crystal  space group  case  functional  remark  result
cubic AlFeMnTi(110)  F-43m, #216  4.1 Å thick  DFT-PBEsol  doubtful  density of states N(E) averaged over approximately EF ± 0.2 eV 0.776 states/eV per atom; spin polarization near the Fermi level -33.24 %; largest atomic spin magnetic moment 2.402 μB
orthorhombic Cu2NiSc3(010)  Cmmm, #65  13.4 Å thick  DFT (LDA)  -  density of states N(E) averaged over approximately EF ± 0.2 eV 0.861 states/eV per atom
hexagonal Sc3Zr(11-20)  P-6m2, #187  4.9 Å thick  DFT-PBEsol  -  density of states N(E) averaged over approximately EF ± 0.2 eV 1.582 states/eV per atom
rhombohedral CCrTi  R3m, #160  -  hybrid DFT (HSE06)  -  density of states N(E) averaged over approximately EF ± 0.2 eV 0.548 states/eV per atom; Fermi velocity averaged over the Fermi surface 3.175 10⁵ m/s
orthorhombic Al5AuPtSr  Imm2, #44  -  vdW-DF2  -  density of states N(E) averaged over approximately EF ± 0.2 eV 0.257 states/eV per atom
Zr2Co2Au  P4/mbm  -  DFT (r2SCAN)  -  density of states N(E) averaged over approximately EF ± 0.2 eV 0.902 states/eV per atom
RuNiCuAl2  I4mm  (100) surface, 4.4 Å film  LDA (VWN)  -  density of states N(E) averaged over approximately EF ± 0.2 eV 0.825 states/eV per atom
orthorhombic MoSiTi(001)  Pnma, #62  8.0 Å thick  vdW-DF2  -  density of states N(E) averaged over approximately EF ± 0.2 eV 0.623 states/eV per atom
MgAu2AgAl2  P-3m1  -  DFT (r2SCAN)  -  density of states N(E) averaged over approximately EF ± 0.2 eV 0.244 states/eV per atom
Ta7Mo  R-3m  (11-20) surface, 11.5 Å film  DFT-PBEsol  -  density of states N(E) averaged over approximately EF ± 0.2 eV 1.176 states/eV per atom
tetragonal Hg2In2Sr(100)  I4/mmm, #139  4.6 Å thick  SCAN+rVV10  doubtful  density of states N(E) averaged over approximately EF ± 0.2 eV 0.697 states/eV per atom
tetragonal MgRh3V2(110)  P4/mmm, #123  8.0 Å thick  hybrid DFT (HSE06)  doubtful  density of states N(E) averaged over approximately EF ± 0.2 eV 0.537 states/eV per atom
IrCoCuAl  F-43m  (110) surface, 4.1 Å film  vdW-DF  -  density of states N(E) averaged over approximately EF ± 0.2 eV 1.319 states/eV per atom; spin polarization near the Fermi level -66.01 %; largest atomic spin magnetic moment 1.632 μB
rhombohedral CoRh2Ru(11-20)  R-3m, #166  6.6 Å thick  DFT (r2SCAN)  -  density of states N(E) averaged over approximately EF ± 0.2 eV 1.112 states/eV per atom; spin polarization near the Fermi level -13.43 %; largest atomic spin magnetic moment 2.222 μB
tetragonal GePt8(001)  I4/mmm, #139  5.9 Å thick  DFT (r2SCAN)  -  density of states N(E) averaged over approximately EF ± 0.2 eV 1.112 states/eV per atom
CoPt3Ni2  Cmmm  (010) surface, 11.4 Å film  DFT-PBEsol  -  density of states N(E) averaged over approximately EF ± 0.2 eV 1.306 states/eV per atom; spin polarization near the Fermi level -54.37 %; largest atomic spin magnetic moment 2.085 μB
orthorhombic NbNiTa(100)  Fddd, #70  5.0 Å thick  SG4  -  density of states N(E) averaged over approximately EF ± 0.2 eV 1.283 states/eV per atom
monoclinic Sc2Y3(001)  C2/c, #15  8.3 Å thick  DFT-PBEsol  -  density of states N(E) averaged over approximately EF ± 0.2 eV 1.948 states/eV per atom
cubic MnRhTe(110)  F-43m, #216  6.4 Å thick  hybrid DFT (HSE06)  -  density of states N(E) averaged over approximately EF ± 0.2 eV 0.293 states/eV per atom; spin polarization near the Fermi level 78.25 %; largest atomic spin magnetic moment 4.336 μB
W4Mo  I4/m  (100) surface, 3.5 Å film  hybrid DFT (HSE06)  -  density of states N(E) averaged over approximately EF ± 0.2 eV 0.616 states/eV per atom
Li2NiO2  -  (0001) film, approximately 10 Å thick, with Na on the outermost Li sites  AM05  -  density of states N(E) averaged over approximately EF ± 0.2 eV 0.539 states/eV per atom; spin polarization near the Fermi level 34.81 %; largest atomic spin magnetic moment 1.376 μB
Zr4N5  I4/m  (100) surface, 10.8 Å film  DFT (r2SCAN)  -  density of states N(E) averaged over approximately EF ± 0.2 eV 0.156 states/eV per atom
monoclinic MoSe4Ti  Cm, #8  sheet, 1L  vdW-DF3-opt2  -  density of states N(E) averaged over approximately EF ± 0.2 eV 0.599 states/eV per atom
monoclinic Ag2S6TiV2(110)  C2/m, #12  9.5 Å thick  DFT (r2SCAN)  -  density of states N(E) averaged over approximately EF ± 0.2 eV 0.295 states/eV per atom